When a two-dimensional (2D) nanosheet of SnO is calculated with DFT (PBEsol), the electron affinity is 2.5 eV.
We ran DFT (LDA) on a two-dimensional (2D) nanosheet of ScSbSe2Te (biaxial in-plane strain ε = +2%) (remark: doubtful) and found that its electron affinity is 4.4 eV.
When a sheet of SnSSe is calculated with DFT (PBEsol) (remark: doubtful), the electron affinity is 5.4 eV.
We ran DFT (r2SCAN) on a sheet of Sn2SSe3 (remark: doubtful: the cells may differ in a second way, such as a distortion that only some of them made, so their differences needn't come from the stated change) and found that its electron affinity is 5.3 eV.
When a two-dimensional (2D) nanosheet of GeP (biaxial in-plane strain ε = +1.2%) is calculated with HSE06@PBE, the electron affinity is 3.7 eV.
When a two-dimensional (2D) nanosheet of Mo2SeS3 is calculated with DFT (PBEsol), the electron affinity is 4.1 eV.
We ran DFT (PBEsol) on a two-dimensional (2D) nanosheet of MoW2S3Se3 (remark: doubtful) and found that its electron affinity is 4.2 eV.
When a two-dimensional (2D) nanosheet of WSeTe is calculated with LAK, the electron affinity is 3.6 eV.